At the r2SCAN level, TaGa [Cmcm] shows a minimal coincident interface area (MCIA) with ZnO(0001) at 2% tolerance of 109 Å² and an epitaxial strain on ZnO(0001) (best simple match) of 7.6 %.